First-principles data

We ran PBEsol on a neutral Ge vacancy (site 1 of 2) in Pt2Ge (space group P31m) (27-atom cell, Ge-rich) and found that its E_form is 2.7 eV.